{"compound": "a free-standing (100) film of 8 cation layers cut from tetragonal (P42/nmc) ZrO2", "system": "indexed on a 3.6 × 3.6 × 5.2 Å cell, with 3 × (O replaced by NH) on each face per 37 Å² cell", "method": "PBEsol on r²SCAN+rVV10 geometries", "remark": "not checked against measurements", "relative energy of the parent bulk polymorph, referenced to bulk monoclinic P21/c [meV per cation]": 78.7}
{"compound": "slab model of the orthorhombic Pca21 HfO2 (011) surface (free-standing, 8 cation layers)", "system": "bulk P ∥ c, 1×2 cell, 3 × [F⁻(ads) on the +P face, substitutional F_O on the −P face] per 74 Å² cell", "method": "LDA on r²SCAN+rVV10 geometries", "remark": "not checked against measurements", "relative energy of the parent bulk polymorph, referenced to bulk monoclinic P21/c [meV per cation]": 48.6}
{"compound": "slab model of the tetragonal Hf0.5Zr0.5O2 (100) surface (P42/nmc, free-standing, 8 cation layers)", "system": "indices based on a 3.6 × 3.6 × 5.2 Å unit cell, alternating Hf/Zr layers, 3 NH substituted for O per 37 Å² on each side", "method": "r²SCAN on r²SCAN+rVV10 geometries", "remark": "not checked against measurements", "relative energy of the parent bulk polymorph, referenced to bulk monoclinic P21/c [meV per cation]": 113.7}